DFT results

With r2SCAN shifted to the HSE06 gap + SOC, we obtain for CaBi$_3$O(PO$_4$)$_3$ (P2$_1$/m) a refractive index at 589 nm (at 18° from a) of 1.97, a refractive index at 589 nm (at 26° from c) of 2.02 and a refractive index at 589 nm (along b) of 2.06.

Calculations on Rb$_3$Pr$_2$AcTe$_6$ (C2/m) with r2SCAN+rVV10 shifted to the HSE06 gap yield a refractive index at 589 nm (perpendicular to the ab plane) of 2.53, a refractive index at 589 nm (along b) of 2.78 and a refractive index at 589 nm (along a) of 2.78.

With r2SCAN shifted to the HSE06 gap + SOC, we obtain for Ga$_2$PoSe$_2$ (I4$_1$md) a refractive index at 589 nm (across c) of 3.33 and a refractive index at 589 nm (along c) of 3.17.

Calculations on Cs2ReIBr5 (I4mm) with r2SCAN+rVV10 shifted to the HSE06 gap yield a refractive index at 589 nm (across c) of 2.08 and a refractive index at 589 nm (along c) of 2.18.

Calculations on Ta$_2$MoO$_6$ (P$\bar{3}$1m) with r2SCAN+U shifted to the HSE06 gap yield a refractive index at 589 nm (across c) of 2.54 and a refractive index at 589 nm (along c) of 2.29.

Calculations on Ca$_2$PbI$_6$ (R$\bar{3}$m) with r2SCAN+rVV10 shifted to the HSE06 gap yield a refractive index at 589 nm (across c) of 2.25 and a refractive index at 589 nm (along c) of 2.22.

With r2SCAN shifted to the HSE06 gap, we obtain for RbPd(SO$_4$)$_2$ (C2/m) a refractive index at 589 nm (at 39° from a) of 1.84, a refractive index at 589 nm (at 35° from c) of 2.03 and a refractive index at 589 nm (along b) of 2.06.

Calculations on AgCl$_3$ (R$\bar{3}$m) with r2SCAN+rVV10 shifted to the HSE06 gap yield a refractive index at 589 nm (across c) of 1.92 and a refractive index at 589 nm (along c) of 3.88.

With r2SCAN+rVV10 shifted to the HSE06 gap, we obtain for NpPuO$_6$ (P$\bar{1}$) a refractive index at 589 nm (at 40° from c) of 2.32, a refractive index at 589 nm (at 22° from a) of 2.63 and a refractive index at 589 nm (at 50° from c) of 2.75.

With r2SCAN shifted to the HSE06 gap, we obtain for SrZn$_2$WN$_4$ (I$\bar{4}$2m) a refractive index at 589 nm (across c) of 2.61 and a refractive index at 589 nm (along c) of 2.65.

With r2SCAN+U shifted to the HSE06 gap, we obtain for Y$_2$W$_2$O$_7$ (C2/m) a refractive index at 589 nm (perpendicular to the bc plane) of 2.05, a refractive index at 589 nm (along b) of 2.17 and a refractive index at 589 nm (along c) of 2.34.

With r2SCAN shifted to the HSE06 gap, we obtain for Mg$_2$SbH (P2$_1$/m) a refractive index at 589 nm (perpendicular to the bc plane) of 2.76, a refractive index at 589 nm (along c) of 3.28 and a refractive index at 589 nm (along b) of 3.29.